rhombohedral Hg$_{5}$Cd$_{2}$Te$_{7}$ [#166]
functional: GGA-PBEsol
ΔH$_{f}$: -0.12 eV per atom

orthorhombic Fe$_{3}$Pd [#59]
functional: HSE06
ΔH$_{f}$: -0.13 eV per atom

hexagonal Cr$_{2}$GeN [#194]
functional: MACE-MPA-0 (machine-learned potential)
ΔH$_{f}$: -0.30 eV per atom

tetragonal Lu$_{4}$ZrAg$_{5}$ [#123]
functional: PET-OMat-S (machine-learned potential)
ΔH$_{f}$: -0.27 eV per atom

tetragonal Ti$_{8}$Sn [#139]
functional: PET-MAD-S 1.6 (machine-learned potential)
ΔH$_{f}$: -0.13 eV per atom

Sc4HfTaCo6 [I4/mmm]
functional: SevenNet-0 (machine-learned potential)
ΔH$_{f}$: -0.40 eV per atom

1T-MnTe$_{2}$
functional: r2SCAN+rVV10
ΔH$_{f}$: -0.41 eV per atom
lab value: MnTe2 (Pa-3): formation enthalpy = -30 kcal/mol (298 K)

orthorhombic In$_{2}$B$_{4}$N$_{3}$As$_{3}$ [#38]
functional: r²SCAN
remark: doubtful: it includes the strain energy of another functional's geometry
ΔH$_{f}$: 0.35 eV per atom